First-principles data

| Crystal | Space group | Functional | Surface energy [J/m2] |
|---|---|---|---|
| KMgBi(0001) slab | #194 | DFT-r2SCAN | 0.3 |